| formula | space group | system | method | result |
|---|---|---|---|---|
| Au14MnMg | P4/mmm, tetragonal | neutral O_{i}, 32-atom simulation cell | r2SCAN meta-GGA | DOS within ~0.4 eV of EF 0.285 states/eV per atom; spin polarization ratio near the Fermi energy -7.03 % |
| La5Ir2Sb | Fmmm | Pb substituting for Sb, 1 in 4 | r2SCAN meta-GGA | DOS within ~0.4 eV of EF 0.875 states/eV per atom |
| BiIrBa2N | P4/mmm, tetragonal | - | optB86b-vdW | DOS within ~0.4 eV of EF 0.397 states/eV per atom |
| TaZrS2Te2 | P3m1, trigonal | Nb_{Ta}, 1 of 4 replaced | rVV10 | DOS within ~0.4 eV of EF 0.518 states/eV per atom |
| Ti3InN | Cmmm | - | WC | DOS within ~0.4 eV of EF 0.677 states/eV per atom |
| AlIn2Sc3 | P4/mmm, tetragonal | - | rVV10 | DOS within ~0.4 eV of EF 0.852 states/eV per atom |
| Sc3Ba4O10 | I4/mmm, tetragonal | neutral V_{Sc} (site 2 of 2), 34-atom simulation cell | DFT (PBEsol) | DOS within ~0.4 eV of EF 1.075 states/eV per atom |
| AlPt9Nb2 | P4/mmm, tetragonal | - | r2SCAN meta-GGA | DOS within ~0.4 eV of EF 0.694 states/eV per atom |